DFT results

Compound; Functional; Remark; Adsorption energy E_ads (negative = bound) [eV]; E_f (vs. Ni(s), HF(g), PH3(g), H2(g)) [eV]
Ni(PF3)4* on Al/Ni-terminated NiAl(110); r²SCAN+rVV10//rev-vdW-DF2; the same calculation in rev-vdW-DF2 missed its lab check; -0.52; -8.75